Crystal & Symmetry & System & Method & Density of states within about 0.4 eV of the Fermi energy [states/eV per atom] & DOS spin polarization near EF [%] & net spin magnetic moment per cell [μ_B] & Maximum local spin moment [μ_B] \\
\hline
MoCr3O8 & Pm, monoclinic & N atom occupying an O lattice site (site 1 of 8), 12.5% N & BLYP & 0.339 & 57.70 & 6.629 & 2.458 \\